According to scalar-relativistic r2SCAN, a free pair of neutral nickel and lead atoms (sign convention: + for a positive Pb end, state: lowest found) has an electric dipole moment μ(r = 0.8 Å) of 0.98 D, an electric dipole moment μ(r = 0.9 Å) of -0.86 D, an electric dipole moment μ(r = 1 Å) of 1.70 D, an electric dipole moment μ(r = 1.1 Å) of 0.18 D, an electric dipole moment μ(r = 1.2 Å) of -0.43 D and an electric dipole moment μ(r = 1.3 Å) of -0.30 D.